First-principles data

ScAl in #221, one Cl atom captured by the Al monovacancy, Cl adjacent to 1 Al and 4 Sc, including the cost of creating the Al vacancy, relative to gas-phase Cl2 and pure aluminum | RPBE on rescaled r²SCAN geometries (remark: not checked against measurements) | solution energy E_sol excluding zero-point energy 0.52 eV | zero-point-corrected dissolution energy (zero-point term from r²SCAN) 0.55 eV
Ru interstitial in hydrogenated amorphous silicon carbonitride (a-SiCN:H, 21 at.% H), in charge state +1, E_F = (E_VBM + E_CBM)/2, averaged over the most favourable site per cell | r2SCAN (remark: not checked against measurements; the glass is a bond-switching model; the guest binds to a flaw of the glass in some cells; the glass settled further in some cells) | E_sol (ref. bulk Ru) 1.32 eV | solution energy with a gas-phase Ru atom as reference -4.95 eV
one additional Ca atom in normal-density a-SiO2 (bond-switching model), in charge state +2, E_F = (E_VBM + E_CBM)/2, averaged over the most favourable site per cell | r2SCAN (remark: not checked against measurements; the glass is a bond-switching model) | E_sol (ref. bulk Ca) -1.91 eV | solution energy with a gas-phase Ca atom as reference -4.02 eV
platinum (Pt) in #225, F_i, preferred site, F with 4 Pt nearest neighbors, HF as F source and H2 as by-product | RPBE on rescaled r²SCAN geometries (remark: not checked against measurements; run without spin, though r2SCAN would give the crystal moments) | solution energy E_sol excluding zero-point energy 5.32 eV | zero-point-corrected dissolution energy (zero-point term from r²SCAN) 5.27 eV